Calculated properties

ThZr2Sn [Cmcm] was studied in r2SCAN, where its real part of the relative permittivity at 633 nm equals 0.14 and its imaginary permittivity ε″ at 633 nm equals 23.

Within r2SCAN, PaRuPt2 [P4/mmm] is found to have a real part of the relative permittivity at 633 nm of 11 and an imaginary permittivity ε″ at 633 nm of 18.

Li3AmP2 [P-3m1] was studied in r2SCAN, where its real part of the relative permittivity at 633 nm equals 5.2 and its imaginary permittivity ε″ at 633 nm equals 4.9.

Within r2SCAN, Ca2Zn15Al2 [R-3m] is found to have a real part of the relative permittivity at 633 nm of -7.4 and an imaginary permittivity ε″ at 633 nm of 42.